1. NbPtPd4 (100) (No. 65), 5.9 Å thick film: r²SCAN mean NN distance 2.683 Å, vertical distance between the film's topmost and bottommost nuclei 4.010 Å, shortest interatomic distance 2.634 Å
2. ZrCuGa (11-20) (No. 187), 8.3 Å thick film: r²SCAN mean NN distance 2.551 Å, vertical distance between the film's topmost and bottommost nuclei 6.598 Å, shortest interatomic distance 2.378 Å
3. Ga3Al2N3P2 (R3m), (11-20) surface, 5.1 Å film: r²SCAN mean NN distance 1.961 Å, vertical distance between the film's topmost and bottommost nuclei 4.373 Å, shortest interatomic distance 1.807 Å
4. PbSnSSe (No. 6), free-standing 2D crystal, 1L nanosheet: r2SCAN+rVV10 mean NN distance 2.696 Å, out-of-plane distance between the outermost atoms 8.741 Å, lattice constant a 4.174 Å, unit cell dimension b 4.384 Å